DFT results

## Cu2O(100) with 5.6 bridging OH per 100 Å² (model for the native oxide on copper), reaction Mo(CO)6 → Mo(CO)5* + CO, lateral cell area 1.43 nm², under 10 Pa of gas
transition-state theory on rev-vdW-DF2//r2SCAN+rVV10 results
remark: this method missed its lab check on sticking probabilities
Arrhenius activation energy of the reaction from the adsorbed state at 250 °C: 1.06 eV
log10 of the surface reaction rate constant relative to the adsorbed state, k in s⁻¹, T = 250 °C: 1.8
log10 of the reverse rate constant in s⁻¹ at 250 °C: 8.5
log10 of the reactive sticking coefficient at 250 °C: -12.2

## octafluorocyclobutane adsorbed on hydroxylated hexagonal La2O3(0001), with 10.0 OH per nm², associative (non-dissociative) adsorption at 0.83 nm⁻²
r2SCAN+rVV10 results
remark: not checked against measurements; one of several forms of this termination; the surface is metastable, as it has a lower form; a bond of the surface opens
Ead (negative values indicate attraction to the surface): -0.55 eV

## hafnium zirconate (Pc), point defect Ga(Hf), polar orthorhombic phase, Hf and Zr in alternate (001) planes, charge +1, spin 1, about C1 symmetry, nucleus: O with 1 Hf at 2.02 Å, 1 Zr at 2.12 Å and 1 O at 2.26 Å, 2.86 Å from the atom with the most spin
HSE results
remark: a lower, rearranged state exists
¹⁷O A-tensor eigenvalue of smallest magnitude: 24.6 MHz
oxygen-17 hyperfine interaction tensor eigenvalue with the middle absolute value: 25.4 MHz
¹⁷O HFC principal value Aii (greatest in magnitude): -116 MHz
core-polarisation term of the isotropic ¹⁷O HFCC: 40.5 MHz

## c-elemental silicon, Se(Si)-O(i) complex, charge 0, Cs symmetry, local vibrational mode: the 2nd highest of 2, mostly of atoms other than the defect's O
PBEsol at r2SCAN's lattice results
ω_harm (64-site cell, 1 k-point): 622 cm⁻¹